Computed values

r2SCAN predicts that V_Sc^{×} in antiperovskite Sc3InC [Pm-3m, cubic] (Sc-rich) has a defect formation enthalpy ΔHf of 4.52 eV.
r2SCAN predicts that V_Ce^{×} in CeB2C2 [P4/mbm, tetragonal] (Ce-rich) has a defect formation enthalpy ΔHf of 3.46 eV.